tetragonal Ba₂SbTaO₆ in P4/mmm; GGA-PBE; density 7.189 g cm⁻³; ⟨dNN⟩ 2.248 Å; length of lattice vector a 4.241 Å; c 8.648 Å; average distance from the Sb site to its 6 nearest neighbors 2.204 Å